Simulation summary

We ran HSE06 on the point defect O_i in brannerite-type MgV2O6 in C2/m and found that its charge-state transition level (0/+) referenced to the VBM is 1.55 eV, its donor ionization energy (0/+) is 2.61 eV, its charge-state transition level (2-/0) referenced to the VBM is 3.10 eV and its charge-state transition level (2-/0) under the CBM is 1.05 eV.

When the point defect H_i in 3R-MoS2 is calculated with r2SCAN+rVV10 with HSE06 band edges, the charge-state transition level (0/+) referenced to the VBM is 0.94 eV, the donor ionization energy (0/+) is 0.48 eV, the acceptor ionization energy (-/0) is 1.14 eV and the charge-state transition level (-/0) under the CBM is 0.28 eV.

When the point defect V_O in anti-K2NiF4-type Ca4Bi2O is calculated with DD-RSH-CAM (remark: further charges may be stable), the charge-state transition level (0/+) referenced to the VBM is 0.87 eV and the donor ionization energy (0/+) is 0.67 eV.

When Mn on Sc's site in delafossite AgScO2 in R-3m is calculated with r2SCAN with HSE06 band edges, the charge-state transition level (0/+) referenced to the VBM is 1.75 eV, the donor ionization energy (0/+) is 1.77 eV, the acceptor ionization energy (-/0) is 2.41 eV and the charge-state transition level (-/0) under the CBM is 1.10 eV.

When Si on Be's site in Cu2BeSiS4 in I-42m is calculated with HSE06 (remark: further charges may be stable), the charge-state transition level (+/2+) referenced to the VBM is 0.89 eV, the charge-state transition level (+/2+) under the CBM is 1.82 eV, the charge-state transition level (0/+) referenced to the VBM is 1.22 eV, the donor ionization energy (0/+) is 1.49 eV, the charge-state transition level (2-/0) referenced to the VBM is 1.98 eV and the charge-state transition level (2-/0) under the CBM is 0.73 eV.

When the N_O–N_O center in B1 MgO is calculated with HSE06, the charge-state transition level (2+/3+) referenced to the VBM is 1.36 eV, the charge-state transition level (2+/3+) under the CBM is 5.18 eV, the charge-state transition level (-/2+) referenced to the VBM is 2.31 eV, the charge-state transition level (-/2+) under the CBM is 4.23 eV, the charge-state transition level (2-/-) referenced to the VBM is 3.42 eV and the charge-state transition level (2-/-) under the CBM is 3.12 eV.

When the point defect F_i in BaGaF5 in P2_12_12_1 is calculated with HSE06, the charge-state transition level (0/+) referenced to the VBM is 1.27 eV, the donor ionization energy (0/+) is 7.27 eV, the acceptor ionization energy (-/0) is 3.11 eV and the charge-state transition level (-/0) under the CBM is 5.43 eV.

We ran r2SCAN+rVV10 with HSE06 band edges on Fe on W's site in 2H-WS2 in P63/mmc and found that its charge-state transition level (3-/2-) referenced to the VBM is 1.55 eV and its charge-state transition level (3-/2-) under the CBM is 0.03 eV.

We ran r2SCAN with HSE06 band edges on the point defect V_Al in κ-Al2O3 (Wyckoff position 4a (0.18, 0.35, 0.2)) and found that its charge-state transition level (+/2+) referenced to the VBM is 1.09 eV, its charge-state transition level (+/2+) under the CBM is 5.91 eV, its charge-state transition level (3-/2-) referenced to the VBM is 2.74 eV and its charge-state transition level (3-/2-) under the CBM is 4.26 eV.

When the point defect Br_S in TlGeS2 in Pnma (Wyck. 4c, x/a = 0.01, y/b = 0.25, z/c = 0.92) is calculated with r2SCAN+rVV10 with HSE06 band edges, the charge-state transition level (-/+) referenced to the VBM is 1.24 eV and the charge-state transition level (-/+) under the CBM is 0.87 eV.

We ran r²SCAN on the As_Si–C_Si center in 4H-SiC in P6_3mc (remark: at or just beyond a band edge in HSE06) and found that its charge-state transition level (-/+) referenced to the VBM is 2.69 eV.

We ran r2SCAN with HSE06 band edges on the point defect V_P in Ba2MgGa2P4 in C2/m (Wyckoff position 4i (0.48, 0, 0.23)) (remark: further charges may be stable) and found that its charge-state transition level (+/3+) referenced to the VBM is 0.32 eV and its charge-state transition level (+/3+) under the CBM is 0.60 eV.

We ran PBE0 on the B_Al–V_Al center in wurtzite AlN in P6_3mc (remark: B_Al–v_Al(+3) can rearrange into a lower defect; the host may rearrange around B_Al–v_Al(+3); B_Al–v_Al can rearrange into a lower defect) and found that its charge-state transition level (+/3+) referenced to the VBM is 0.61 eV.

When the point defect Li_Sr in SrLaGaO4 in I4mm is calculated with r2SCAN with HSE06 band edges, the acceptor ionization energy (-/0) is 1.10 eV and the charge-state transition level (-/0) under the CBM is 3.69 eV.

When interstitial O in Mg4Nb2O9 in P-3c1 is calculated with r2SCAN with HSE06 band edges, the charge-state transition level (2-/0) referenced to the VBM is 2.94 eV and the charge-state transition level (2-/0) under the CBM is 2.33 eV.

We ran PBE0 on the V_Hf–V_O center in ordered Hf0.5Zr0.5O2 in Pc (chemically ordered alloy) (remark: the host may rearrange around v_Hf–v_O(0)) and found that its charge-state transition level (2-/0) referenced to the VBM is 1.87 eV.

We ran HSE06 on the point defect Li_Be in Cu2BeSiTe4 in I-42m and found that its acceptor ionization energy (-/0) is 0.04 eV and its charge-state transition level (-/0) under the CBM is 0.78 eV.

We ran HSE06 on P on S's site in BiGa2S4 in P4/nnc and found that its charge-state transition level (0/+) referenced to the VBM is 0.69 eV, its donor ionization energy (0/+) is 2.61 eV, its acceptor ionization energy (-/0) is 0.79 eV and its charge-state transition level (-/0) under the CBM is 2.51 eV.

When the point defect Mg_Ga in Sr2LaGaO5 in Fmmm is calculated with r2SCAN with HSE06 band edges, the acceptor ionization energy (-/0) is 0.84 eV and the charge-state transition level (-/0) under the CBM is 4.15 eV.

When the point defect La_Ba in Ba5SrO6 in C2/m (4g site at (0, 0.34, 0)) is calculated with HSE06, the charge-state transition level (0/+) referenced to the VBM is 3.48 eV and the donor ionization energy (0/+) is 0.00 eV.

We ran r2SCAN with HSE06 band edges on the point defect V_O in orthorhombic-I ZrO2 in Pbca (Wyck. 8c, x/a = 0.13, y/b = 0.71, z/c = 0.37) (remark: further charges may be stable) and found that its charge-state transition level (+/2+) referenced to the VBM is 3.65 eV, its charge-state transition level (+/2+) under the CBM is 1.73 eV, its charge-state transition level (0/+) referenced to the VBM is 4.14 eV and its donor ionization energy (0/+) is 1.24 eV.

We ran HSE06 on the point defect P_Si in chalcopyrite MgSiP2 (remark: further charges may be stable) and found that its charge-state transition level (0/+) referenced to the VBM is 1.95 eV and its donor ionization energy (0/+) is 0.05 eV.

We ran HSE06 on the point defect H_i in Ag2Ga2TeS3 in C2 and found that its charge-state transition level (-/+) referenced to the VBM is 1.59 eV and its charge-state transition level (-/+) under the CBM is 0.33 eV.

We ran DD-RSH-CAM on the point defect H_i in Bi6HfO8(PO4)2 in C2 and found that its charge-state transition level (-/+) referenced to the VBM is 4.46 eV and its charge-state transition level (-/+) under the CBM is 0.51 eV.